Task: estimate the LAK on r²SCAN geometries result for an O atom (bonded to 1 In, 1 Ga and 2 Zn; 3.30 Å from the defect) at an O vacancy holding two H (charge +2; as one H on metal and a hydroxyl; the missing O was bonded to 2 In and 1 Ga; nearest metals Ga at 1.9 Å, In at 2.0 Å, In at 2.3 Å, Ga at 3.3 Å and Zn at 3.6 Å) in amorphous InGaZnO4 generated with a cooling rate of 3 K/ps (remark: such values missed their lab check; a learned potential made the glass).
Answer: NQCC C_Q for ¹⁷O -2.23 MHz